Computed values

hexagonal zirconium monoxide, Pt_Zr defect (3-fold site), x_Pt = 16.7% by r2SCAN → a-axis length 5.333 Å, cell parameter along the c axis 3.171 Å, average nearest-neighbor distance at the 3-coordinate dopant site 2.542 Å, relative change in mean atomic volume 1.157 %